DFT results

According to r2SCAN, cubic Ti6Sn2O (space group Fm-3m, no. 225) has a V/N of 16.0 Å3/atom.
At the r2SCAN level, orthorhombic CdHgZnS3 (space group Pmm2, no. 25) shows a hole conductivity effective mass (directional harmonic mean) of 0.303 m₀.
At the r2SCAN level, cubic ordered NiSn0.5Ge1.5 (space group Pn-3m, no. 224) shows a highest Gamma-point phonon wavenumber of the calculated cell of 256.1 cm⁻¹ and a mixing energy relative to NiSn2 and NiGe2 in the Fm-3m structure of 43.72 meV per atom.
At the PBEsol level, Na2CdSiSe4 (space group I-42m) shows a C13 of 15.17 GPa, a C33 of 85.93 GPa, a C44 of 9.63 GPa, a VRH Poisson's ratio of 0.318, a speed of sound (longitudinal, polycrystalline) of 3.220 km/s and a v_t (polycrystal) of 1.663 km/s.
At the RPA@r²SCAN level, tetragonal B2PN (space group P-4m2, no. 115) shows an enthalpy of formation of -0.36 eV per atom.
According to vdW-DF3-opt1, hexagonal CsIF2 (space group P6_3/mmc, no. 194) (remark: without LO-TO splitting) has a maximum zone-center phonon frequency (no LO-TO splitting) of 461 cm⁻¹.
At the PBEsol level, monoclinic Ba2HgAsSb (space group P2_1/m, no. 11) shows a bulk elastic modulus of 27 GPa.
According to PBEsol, BeSiSb2 (space group I-42d) has a V/N of 24.1 Å3/atom.
At the HSE06 level, cubic CaThF6 (space group Fm-3m, no. 225) shows a bulk elastic modulus of 53 GPa.
According to AM05, monoclinic ordered Y3Al0.5Ga0.5Se2 (space group C2/m, no. 12) (remark: doubtful: it includes the strain energy of another functional's geometry) has an enthalpy of formation of -1.37 eV per atom.
At the PBEsol level, trigonal SrCa2As2 (space group P-3m1, no. 164) (+2.4% equibiaxial strain in (0001)) shows an ε(0) of 15.4.
According to TPSS, HfAl5 (space group Cmmm) (+2% uniaxial strain along [001]) has an electronic density of states near the Fermi level (within about 0.2 eV) of 0.547 states/eV per atom, an E(ε) − E(0) of 1.741 meV per atom and a uniaxial tensile stress (negative in compression) of 1.919 GPa.
At the r2SCAN level, orthorhombic VPt (space group Cmmm, no. 65) shows an enthalpy of formation of -0.57 eV per atom.
At the HSE06 level, L12 ZrPt3 (space group Pm-3m) (-0.75% biaxial strain in the (001) plane) shows an electronic density of states near the Fermi level (within about 0.2 eV) of 0.101 states/eV per atom, an E(ε) − E(0) of 2.099 meV per atom and an average in-plane normal stress (+ tensile, − compressive) of -2.830 GPa.
According to rMS-RPBEl, GaAl4BAs6 (space group Cm) has a calculated E_g^dir of 0.842 eV.
According to HSE06, trigonal TaTi5C6 (space group P-3m1, no. 164) has an electronic density of states near the Fermi level (within about 0.4 eV) of 0.156 states/eV per atom.